Simulation summary

Compound & Space group & Case & Theory & Remark & Result \\
\hline
Hf$_{2}$Ta$_{3}$VC$_{6}$ & C2/m & - & HSE & - & computed energy gap 0.00 eV \\
Ti$_{2}$InN(11$\bar{2}$0) & R$\bar{3}$m & thickness t = 6.1 Å & r2SCAN+SOC & - & workfunction 3.55 eV \\
Y$_{2}$TiPt$_{3}$Al$_{4}$ & P$\bar{4}$m2 & neutral Al$_{\mathrm{Pt}}$ center (8-fold site), relative to the pure elements, supercell of 30 atoms & HSE & doubtful: it includes the strain energy of another functional's geometry & E$_{f}$ 1.50 eV \\
Sn$_{4}$Ge$_{3}$ & P1 & neutral V$_{\mathrm{Ge}}$ center (site 5 of 6), calculated in a cell of 28 atoms & r²SCAN & doubtful: a label or description may not fit the structure that was computed & average outward displacement of the defect's nearest neighbors -0.539 Å \\
BiSbSeTe2 & R-3m & sheet, 3 layers & rVV10 & doubtful & EA 4.81 eV \\
Ca2ZrO4 & Pbam & (100) surface, 11.4 Å film & GGA-PBEsol & - & ionization energy 5.72 eV \\
NaAgF$_{2}$ & C2/m & - & GGA-PBEsol & - & electron effective mass 0.93 m0 \\
Ta$_{2}$NbWSi$_{8}$ & P2/m & - & r²SCAN & - & density of states N(E) averaged over approximately E$_{F}$ ± 0.4 eV 0.244 states/eV per atom \\
Sc$_{5}$SbTe$_{4}$(001) & I4/m & thickness t = 8.7 Å & LDA & - & workfunction 3.70 eV \\
HfZrV$_{4}$ & F$\bar{4}$3m & neutral Vac$_{\mathrm{Hf}}$ center, calculated in a cell of 24 atoms & r²SCAN & - & density of states N(E) averaged over approximately E$_{F}$ ± 0.4 eV 1.355 states/eV per atom \\
Nb$_{2}$MnIr$_{3}$ & P2/m & - & GGA-PBEsol & doubtful: it relaxed to a cell whose proportions differ from the given one's by over 8% & V/N 14.5 Å3/atom \\
Ba$_{2}$Fe$_{2}$OSe$_{2}$F$_{2}$(100) & I4/mmm & thickness t = 8.2 Å & r²SCAN & - & total magnetic moment per atom 0.89 Bohr magnetons per atom \\